Simulation summary

We ran r²SCAN on cesium silver chromium oxide (Cs₃AgCr₂O₈) [P3̄m1] and found that its ΔEf is -1.91 eV/atom.

When Yb2Ru2O7 [Fd-3m] is calculated with r²SCAN, the ΔEf is -2.27 eV/atom.

We ran r2SCAN+U+rVV10 on cesium yttrium manganese chloride (Cs₂YMn₃Cl₁₂) [R3̄m] and found that its ΔEf is -1.90 eV/atom.

When SrLa₂Rh₉ intermetallic [R3̄m] is calculated with r²SCAN, the ΔEf is -0.43 eV/atom.

When actinium manganese nitride (Ac₂MnN₄) [P2₁/m] is calculated with r²SCAN, the ΔEf is -1.04 eV/atom.

When K₂AuBr₂Cl₂ [Fmmm] is calculated with r2SCAN+rVV10, the ΔEf is -1.35 eV/atom.

We ran r²SCAN on Sc2GeP [Cmcm] and found that its ΔEf is -1.29 eV/atom.

We ran r2SCAN+rVV10 on thallium lanthanum actinium telluride (Tl₃LaAc₂Te₆) [C2/m] and found that its ΔEf is -1.32 eV/atom.

We ran r²SCAN on Ca3Cu4Zn2 [C2/m] and found that its ΔEf is -0.14 eV/atom.

When ZrRuPtIn intermetallic [F4̄3m] is calculated with r²SCAN, the ΔEf is -0.66 eV/atom.

When Y2MgMnO6 [P21/c] is calculated with r2SCAN+U, the ΔEf is -3.23 eV/atom.

We ran r²SCAN on TiV₄W intermetallic [F4̄3m] and found that its ΔEf is -0.02 eV/atom.